{"formula": "YP5", "sg": "P21/m", "case": "Si on P's site, site 4f at 0.38 0.59 0.05", "xc": "r²SCAN with HSE06 band edges", "(-1/0) CTL above the VBM [eV]": 0.28, "(-1/0) CTL below the CBM [eV]": 0.42}